threefold vacancy in HfO2 at Δμ(O) = −2 eV / VASP (PBEsol, Makov-Payne) / thermal trap depth (1st electron): 1.47 eV / lattice relaxation energy for the first electron: 1.08 eV / E_opt of the first trapped electron: 2.56 eV / U_eff: 0.479 eV / binding energy E_bind: 0.000 eV